Simulation summary

NaAlI4 (sodium aluminum iodide) [Pnma] by SCAN (remark: doubtful: it includes the strain energy of another functional's geometry) -> formation energy -1.19 eV per atom
TaNb3P3N [Pm] by r2SCAN -> formation energy -0.96 eV per atom
MoReSe4 [Cm] by PBEsol (remark: doubtful: it includes the strain energy of another functional's geometry) -> formation energy -0.39 eV per atom
ordered Cs0.5K0.5F [P4/mmm] by r2SCAN -> formation energy -2.85 eV per atom
HfVTe4 [P2/m], sheet, 1 layer by PBE+D3(BJ) -> formation energy -0.38 eV per atom
NaBiO2 [I41/amd] by r2SCAN -> formation energy -1.45 eV per atom
GeCSi6 [Cm] by PET-OMat-S (machine-learned potential) -> formation energy 0.16 eV per atom
ordered Si0.25Ge0.75 [R3m] by PBE -> formation energy 0.02 eV per atom
Be3HgS2Se2 [R3m] by PET-OMAD-S (machine-learned potential) -> formation energy -0.68 eV per atom
CoNiSi2As2 [R3m] by PBE -> formation energy -0.16 eV per atom
CdMnTe2 [Pmn21] by PET-OMat-S (machine-learned potential) (remark: not the ground state) -> formation energy -0.29 eV per atom
ordered SrBrCl0.5I0.5 [P3m1] by LDA -> formation energy -2.15 eV per atom
SnSSe [P-3m1] by MACE-MPA-0+D3(BJ) (machine-learned potential) -> formation energy -0.47 eV per atom
LiYAlSi2 [Imm2] by PBE -> formation energy -0.36 eV per atom
ordered Zr0.5Ti0.5Se2, sheet by r²SCAN+SOC (remark: doubtful: it includes the strain energy of another functional's geometry) -> formation energy -1.40 eV per atom
rutile MoO2 [P42/mnm] by r²SCAN+rVV10 (remark: doubtful: it includes the strain energy of another functional's geometry) -> formation energy -2.13 eV per atom; vs observed: formation enthalpy -130 kcal/mol (tetragonal, TiO2 type, 298 K)
TiSiO4 (titanium orthosilicate) [Pmn21] by PBE -> formation energy -2.72 eV per atom
BaPbZrSnO6 [Pmm2] by SevenNet-0 (machine-learned potential) -> formation energy -2.36 eV per atom
Hf3Ta5C5 [Cm] by MACE-MPA-0 (machine-learned potential) -> formation energy -0.69 eV per atom
ZrPtS2Se2 [Pm], sheet, 1-layer-thick film by r²SCAN+rVV10 (remark: doubtful: it includes the strain energy of another functional's geometry) -> formation energy -0.94 eV per atom
Al5P3N2 [R3m] by PBEsol (remark: doubtful: it includes the strain energy of another functional's geometry) -> formation energy -0.67 eV per atom
ordered Sc0.5Al0.5N [P4/mmm] by MACE-MPA-0+D3(BJ) (machine-learned potential) -> formation energy -1.58 eV per atom
SnPb2CGe2 [I-4m2] by rev-vdW-DF2 (remark: doubtful: it includes the strain energy of another functional's geometry) -> formation energy 0.74 eV per atom
In2TeSe [R3m], sheet, 1 layer by r2SCAN (remark: doubtful: it includes the strain energy of another functional's geometry) -> formation energy -0.55 eV per atom